Calculated properties

Al2Sc (space group Fd-3m) / PBEsol on rescaled r2SCAN geometries (remark: not checked against measurements) / bulk Sharvin conductance per unit area in the [1-21] direction at 300 K: 0.547 ×10¹⁵ S/m²
Al<sub>3</sub>Ir (space group P6<sub>3</sub>/mmc, #194) / PBEsol + non-self-consistent spin-orbit coupling on rescaled r2SCAN geometries (remark: not checked against measurements) / bulk Sharvin conductance per unit area in the [10-10] direction at 300 K: 0.261 ×10¹⁵ S/m²
nickel (Ni) (space group Fm-3m, #225) / r2SCAN on rescaled PBEsol geometries (remark: not checked against measurements) / bulk Sharvin conductance per unit area in the [110] direction at 300 K: 1.70 ×10¹⁵ S/m²
Cu<sub>2</sub>Al<sub>3</sub> (space group P-3m1, #164) / PBEsol on rescaled r2SCAN geometries (remark: not checked against measurements) / bulk Sharvin conductance per unit area in the [1-210] direction at 300 K: 0.580 ×10¹⁵ S/m²